Calculated properties

Sn2AlAgS4 (P21/c) by r2SCAN+rVV10 → density 4.46 g/cm³, energy above competing phases 43 meV/atom, cohesive energy 3.94 eV/atom
MgMo3B8 (C2/m) by r²SCAN → density 6.26 g/cm³, energy above competing phases 62 meV/atom, cohesive energy 6.02 eV/atom, states at Fermi level 0.26 per eV per atom
Sc16CsTe20 (P-6m2) by r2SCAN+rVV10 → density 4.85 g/cm³, energy above competing phases 48 meV/atom, cohesive energy 4.60 eV/atom, states at Fermi level 0.30 per eV per atom
Zr2SbO3 (P4/nmm) by r²SCAN → density 7.00 g/cm³, energy above competing phases 163 meV/atom, cohesive energy 6.54 eV/atom, states at Fermi level 0.20 per eV per atom
CuSeO4 (P-1) by r2SCAN+U+rVV10 → density 4.85 g/cm³, energy above competing phases 29 meV/atom
Zr4NbC5 (I4/m) by r²SCAN → density 6.80 g/cm³, energy above competing phases 4 meV/atom, cohesive energy 7.67 eV/atom, states at Fermi level 0.20 per eV per atom
MoBa3O6 (P21/c) by r²SCAN → density 5.94 g/cm³, energy above competing phases 23 meV/atom, cohesive energy 5.67 eV/atom
CsTaF6 (R-3) by r²SCAN → density 4.89 g/cm³, energy above competing phases -64 meV/atom, cohesive energy 5.28 eV/atom
Sc4Sn3O12 (P-1) by r²SCAN → density 5.48 g/cm³, energy above competing phases 29 meV/atom, cohesive energy 6.04 eV/atom
Al4BeNb12SiC6 (P-6) by r²SCAN → density 6.47 g/cm³, energy above competing phases 77 meV/atom, cohesive energy 6.62 eV/atom, states at Fermi level 0.39 per eV per atom
Zr5Ti4N10 (P-1) by r²SCAN → density 6.08 g/cm³, energy above competing phases 73 meV/atom, cohesive energy 6.82 eV/atom, states at Fermi level 0.26 per eV per atom
Mg2Ca7Te4Se5 (Imm2) by r²SCAN → density 4.13 g/cm³, energy above competing phases 53 meV/atom, cohesive energy 4.11 eV/atom
K3GaWN4 (Pnna) by PBEsol → density 4.28 g/cm³, energy above competing phases 115 meV/atom
ZnHgSi2As4 (I-4) by r²SCAN → density 5.68 g/cm³, energy above competing phases 28 meV/atom, cohesive energy 3.00 eV/atom
Mo3C2 (Pnma) by r²SCAN → density 9.23 g/cm³, energy above competing phases 128 meV/atom, cohesive energy 6.44 eV/atom, states at Fermi level 0.45 per eV per atom
Heusler ZnCo2Ge by r²SCAN → density 9.22 g/cm³, energy above competing phases 50 meV/atom, cohesive energy 3.73 eV/atom, states at Fermi level 0.34 per eV per atom
Ta7Ni3O20 (P2/c) by r²SCAN → density 8.58 g/cm³, energy above competing phases 100 meV/atom, cohesive energy 6.86 eV/atom, states at Fermi level 0.16 per eV per atom
MgCs4O3 (P-1) by r2SCAN+rVV10 → density 4.80 g/cm³, energy above competing phases 49 meV/atom, cohesive energy 3.28 eV/atom
AlGaZnLi2S5 (C222) by r2SCAN+rVV10 → density 2.88 g/cm³, energy above competing phases 9 meV/atom, cohesive energy 3.96 eV/atom
GdHf16TaC9N36 (P3m1) by r²SCAN → density 8.11 g/cm³, energy above competing phases 17 meV/atom, cohesive energy 6.89 eV/atom
YZrRh2 (Fm-3m) by r²SCAN → density 8.56 g/cm³, energy above competing phases 69 meV/atom, cohesive energy 5.98 eV/atom, states at Fermi level 0.76 per eV per atom
AlAg2O2 (P-3m1) by r²SCAN → density 7.44 g/cm³, cohesive energy 4.72 eV/atom, states at Fermi level 0.085 per eV per atom
AlAu4Ag5 (P4/m) by r²SCAN → density 13.16 g/cm³, energy above competing phases 30 meV/atom, cohesive energy 3.28 eV/atom, states at Fermi level 0.27 per eV per atom
Ca7BaN4 (P21/m) by r2SCAN+rVV10 → density 2.74 g/cm³, energy above competing phases 45 meV/atom, cohesive energy 3.92 eV/atom, states at Fermi level 0.08 per eV per atom
Cr3O5 (Cmcm) by r2SCAN+rVV10 → density 4.62 g/cm³, energy above competing phases 66 meV/atom, cohesive energy 5.52 eV/atom, states at Fermi level 0.60 per eV per atom
Al2Si2O7 (C2/m) by r²SCAN → density 3.43 g/cm³, cohesive energy 6.39 eV/atom [expt.: Al2Si2O7 (metakaolinite): density = 2.6 g/cm³ (298 K)]
IrNiP6 (C2/m) by r²SCAN → density 5.80 g/cm³, energy above competing phases 38 meV/atom, cohesive energy 4.51 eV/atom, states at Fermi level 0.35 per eV per atom
Ba4Au2Sc2HfO8 (C2/m) by r²SCAN → density 7.46 g/cm³, cohesive energy 6.10 eV/atom
TaCu7LaBa16Te7O48 (Cmmm) by r2SCAN+U → density 6.85 g/cm³, energy above competing phases 28 meV/atom
Cu2ZnSiSeS3 (Cm) by r²SCAN → density 4.41 g/cm³, energy above competing phases 10 meV/atom, cohesive energy 3.79 eV/atom
PaInO3 (Pm-3m) by r²SCAN → density 7.81 g/cm³, energy above competing phases 164 meV/atom, cohesive energy 6.30 eV/atom
UB6O12 (R-3) by r²SCAN → density 2.86 g/cm³, energy above competing phases 98 meV/atom, cohesive energy 6.64 eV/atom